Computed values

According to r2SCAN+rVV10 with HSE06 band edges, a zinc selenide (111)A (F-43m)/lanthanum oxide (0001) (P-3m1) stack has a valence band offset (film relative to the substrate) of 2.06 eV and a conduction band offset (film relative to the substrate) of -0.877 eV.
At the r2SCAN+rVV10 level, lanthanum oxyselenide (0001) (P-3m1) on a tin selenide (100) (Pnma) substrate shows an ideal work of separation (W_sep) of 0.481 J m-2, a minimum atom–atom distance between film and substrate of 2.26 Å and an interfacial dipole shift of -0.754 eV.
According to dielectric-dependent PBE0, amorphous Ba0.6Nd0.4O1.2 on 4H-SiC (remark: a learned potential made the glass; 4f levels left out) has a calculated dielectric film band gap (E_g) of 4.44 eV.
At the r2SCAN with HSE06 band edges level, TiGe2 on BeTe(001) (remark: this method failed a lab check: a barrier's change between two contacts on one III–V crystal; this method failed a lab check: a barrier's change between two nitrides or other such compounds on Si or Ge) shows a Φ_Bn of 1.79 eV and a Φ_Bp of 0.622 eV.
At the r2SCAN+rVV10 with HSE06 band edges level, a strontium sulfide (100) (Fm-3m)/LaAsTe(101) (Pnma) stack shows a valence band offset (film relative to the substrate) of -1.66 eV and a conduction band offset (film relative to the substrate) of 1.30 eV.
According to r2SCAN+rVV10 with HSE06 band edges, a NbIr3(100) (Pm-3m) contact to zinc sulfide (100) (F-43m), lattice match 2 (remark: this method failed a lab check: a barrier's change between two metals on one substrate) has a Φ_Bn of 1.59 eV and a Φ_Bp of 1.81 eV.
According to r2SCAN+rVV10 with HSE06 band edges, a vertical WSSe/platinum diselenide heterostructure of monolayers has a conduction band offset (top layer relative to the bottom layer) of 0.725 eV.
At the r2SCAN+rVV10 level, P42/mnm IrO2(110) on P4mm BaTiO3(100) (remark: this method failed a lab check: work of separation) shows an ideal work of separation (W_sep) of 2.15 J m-2.